Computed values

Calculations on ScTaV2Re2 in Imm2 (at 8 GPa) with rSCAN yield an electronic DOS in a window of about ±0.2 eV centered on the Fermi energy of 0.388 states/eV per atom. With BLYP, we obtain for body-centered cubic Ta (+0.8% uniaxial strain along [110]) an electronic DOS in a window of about ±0.2 eV centered on the Fermi energy of 1.439 states/eV per atom, an average electron speed at the Fermi level of 5.691 10⁵ m/s, an energy difference ΔE with respect to the unstrained lattice of 0.611 meV per atom and a longitudinal stress in uniaxial tension (+) or compression (−) of 1.112 GPa.